Hf5 In2 Rh8 Ti1 [P2/m] was studied in hybrid DFT (HSE06), where its density of states within about 0.4 eV of the Fermi level equals 0.493 states/eV per atom.
Within DFT (r2SCAN), Ni substituting for Co in TaCo3 [P63/mmc] (1 in 18) (remark: doubtful: the average over energy may be far from the value at the Fermi level itself, and can even change the other way) is found to have a density of states within about 0.4 eV of the Fermi level of 0.861 states/eV per atom.